The band of the torsion of OH bonded to Si (mixed with the bend of OH bonded to Si; the higher in wavenumber of 2 such; one mode per cell) at the reacting site after the step Hf-O-H* + SiH(NMe2)3 → Hf-O-SiH(NMe2)2* + HNMe2 (earlier: HfCl4 binds at O-H and loses Cl as HCl, then H2O replaces the grafted group's Cl with OH, releasing HCl (three times)) on α-cristobalite SiO2(101) slab bearing 4.9 single silanols (≡Si-OH) per square nanometer of surface (1.6 nm² supercell) was studied in PBEsol (remark: not checked against measurements; the product may have lower forms; rough, from few k-points), where its in-plane IR intensity per cell (x + y) equals 240 km/mol.